Simulation summary

Task: estimate the r2SCAN+rVV10//rev-vdW-DF2 result for the reaction RuCp(CO)2* → Ru(CO)2* + (Cp)* on Ru(10-15) (remark: this method puts whole depositions too far uphill).
Answer: ΔE$_{r}$ (each adsorbed species calculated separately) -0.32 eV

Q: What does r2SCAN+rVV10//rev-vdW-DF2 give for SiH$_{3}$OH(a) → SiH$_{3}$(a) + OH(a) on the molybdenum (111) surface (remark: not checked against measurements)?
A: The ΔE$_{r}$ (each adsorbed species calculated separately) is -1.64 eV.